Computed values

DFT-r2SCAN predicts that In<sub>8</sub>Al<sub>4</sub>P<sub>6</sub>Sb<sub>5</sub>As in Cm, No. 8 has a ΔH<sub>mix</sub> relative to In<sub>4</sub>Al<sub>2</sub>P<sub>3</sub>As<sub>3</sub> (P3m1) and In<sub>4</sub>Al<sub>2</sub>P<sub>3</sub>Sb<sub>3</sub> (P3m1) of 5.650 meV per atom.